First-principles data

Calculations on 2H-CSi with r²SCAN yield a vibrational free energy (50 K) of 112 meV/atom, a vibrational free energy (100 K) of 112 meV/atom, a vibrational free energy (200 K) of 110 meV/atom, a vibrational free energy (298 K) of 103 meV/atom, a vibrational free energy (600 K) of 58 meV/atom and a vibrational free energy (1000 K) of -51 meV/atom.